Formula	Case	Method	Remark	Result
gaseous Sr(allyl)	name: (allyl)strontium	r²SCAN-D4//ωB97X-D3(BJ)	not checked against measurements	ionization energy without geometry relaxation 4.97 eV; first adiabatic ionization energy 4.91 eV; vertical electron affinity 0.63 eV; EA_adiab 0.70 eV; negative-ion vertical detachment energy 0.72 eV
gaseous SiCl(OMe)2	name: chlorodimethoxosilicon	PBE0-D3(BJ)//ωB97X-D3(BJ)	not checked against measurements	ionization energy without geometry relaxation 8.21 eV; first adiabatic ionization energy 6.77 eV; vertical electron affinity 0.87 eV; EA_adiab 1.91 eV; negative-ion vertical detachment energy 2.85 eV
gaseous LaMeCl2	name: dichloro(methyl)lanthanum	r²SCAN-D4//ωB97X-D3(BJ)	not checked against measurements	ionization energy without geometry relaxation 8.67 eV; first adiabatic ionization energy 7.93 eV; vertical electron affinity 1.13 eV; EA_adiab 1.20 eV; negative-ion vertical detachment energy 1.29 eV
gaseous MoO2(OH)	name: hydroxodioxomolybdenum	r²SCAN-D4//ωB97X-D3(BJ)	not checked against measurements	ionization energy without geometry relaxation 9.15 eV; first adiabatic ionization energy 8.87 eV; vertical electron affinity 1.42 eV; EA_adiab 1.66 eV; negative-ion vertical detachment energy 1.74 eV
gaseous GaMeF2	name: difluoro(methyl)gallium	r²SCAN-D4//ωB97X-D3(BJ)	this method's mean absolute error is over its lab check's limit	ionization energy without geometry relaxation 11.71 eV
gaseous Al(O2CH)3	name: tris(formato)aluminium	PBE0-D3(BJ)//ωB97X-D3(BJ)	not checked against measurements	ionization energy without geometry relaxation 11.38 eV; adiabatic ionisation potential (AIP) for forming the rearranged cation 10.22 eV
gaseous RhCp(CNMe)	name: (cyclopentadienyl)(methyl isocyanide)rhodium	B2GP-PLYP-D3(BJ)//ωB97X-D3(BJ)	not checked against measurements; a ground state's spin is unsure	ionization energy without geometry relaxation 6.03 eV; first adiabatic ionization energy 5.73 eV; vertical electron affinity 0.85 eV
gaseous Ru(C6H6)2	name: bis(benzene)ruthenium	PBE0-D3(BJ)//ωB97X-D3(BJ)	not checked against measurements	ionization energy without geometry relaxation 6.33 eV; first adiabatic ionization energy 5.40 eV
gaseous [AlF3]2	name: aluminium trifluoride dimer	CCSD(T)//ωB97X-D3(BJ)	-	ionization energy without geometry relaxation 15.68 eV; first adiabatic ionization energy 14.07 eV
gaseous SnH(OH)2	name: hydridodihydroxotin	CCSD(T)//ωB97X-D3(BJ)	not checked against measurements	ionization energy without geometry relaxation 8.57 eV; first adiabatic ionization energy 7.63 eV; vertical electron affinity 1.74 eV; EA_adiab 2.43 eV; negative-ion vertical detachment energy 3.17 eV
gaseous IrCl3Br	name: bromotrichloroiridium	B2GP-PLYP-D3(BJ)//ωB97X-D3(BJ)	not checked against measurements; a ground state's spin is unsure	ionization energy without geometry relaxation 10.15 eV; first adiabatic ionization energy 8.90 eV; vertical electron affinity 4.22 eV; EA_adiab 4.44 eV
gaseous GaMe2(NMe3)	name: dimethyl(trimethylamine)gallium	r²SCAN-D4//ωB97X-D3(BJ)	not checked against measurements	ionization energy without geometry relaxation 5.88 eV; first adiabatic ionization energy 4.80 eV; EA_adiab 0.37 eV; negative-ion vertical detachment energy 0.86 eV